Computed values

According to ωB97X-D3(BJ), the gas-phase abstraction Ru(chd)(CO)3 + O → Ru(cyclo[CH2CHCHCHCHCH])(CO)3 + OH (chd: 1,3-cyclohexadiene) has a Hirshfeld charge on the Ru in the first product of 0.27 e, a O-H distance (new bond in the second product) of 0.98 Å, a O-H Mayer bond order (new bond in the second product) of 0.99 and a Hirshfeld charge on the O in the second product of -0.17 e.